Calculated properties

Formula & Space group & Case & Theory & Electron affinity [eV] \\
\hline
CMgN2(11-20) & No. 194 & t_film = 8.1 Å & SCAN+rVV10 & 1.83 \\